Crystal & Case & Functional & Remark & C_Q(¹¹⁵In) [MHz] \\
\hline
InGaZnO4 (amorphous, quench rate = 270 K/ps) & In atom (bonded to 4 O and 1 H; to 4 O without the defect; 1.97 Å from the defect) at an O vacancy holding two H (charge 0; as two H on metals; the missing O was bonded to 2 In and 2 Ga; nearest metals Ga at 1.8 Å, In at 2.1 Å, Ga at 2.4 Å, In at 2.5 Å and In at 3.6 Å) & LAK on r2SCAN geometries & such values missed their lab check, which had only other elements; a learned potential made the glass & -81 \\